Calculated properties

Compound; Symmetry; expt.; Theory; Result
ordered Ta₀.₅Nb₀.₅Co₂; P6̄m2; -; DFT-r2SCAN; formation energy per atom -0.1 eV per atom
wurtzite indium nitride; P6₃mc; band gap = 0.7 eV (300 K, direct); PBE0; theoretical band gap 1.4 eV
Co₂O₃ (cobaltic oxide); Ia3̄; -; SevenNet-0 (machine-learned potential); lowest optical-branch frequency at the BZ center (negative for an imaginary mode) 42.60 cm-1
ordered Ba₀.₅Sr₀.₅PbS₂; P2/m; -; DFT-r2SCAN; V/N 29 Å3/atom